Calculated properties

## Fe4HfSc (F-43m, cubic), ε_biax = +3% in the (110) plane
DFT (PBEsol) results
mean density of states in a window of roughly ±0.2 eV centred on EF: 0.749 states/eV per atom
spin polarization near the Fermi level: 13.23 %
largest local magnetic moment (spin contribution): 1.766 μB
mean in-plane stress σ∥ (positive = tensile): 7.898 GPa